First-principles data

single Mo adatom on bare C54-TiSi2(001) by r²SCAN+rVV10 (remark: probably depends on the cell's size; the program warned about an electronic state; the thin slab distorts; the surface is metastable, as it has a lower form) -> nearest Si neighbor distance in the transition-state geometry of the most favorable hop 2.30 Å, saddle-point height over the outermost atom of the clean surface, lowest-energy hopping path 1.62 Å, net atomic charge from Bader analysis at the saddle of the easiest hop -0.26 e, abs(ms) of the adatom from Hirshfeld partitioning, saddle point of the lowest-barrier hop 0.69 μ_B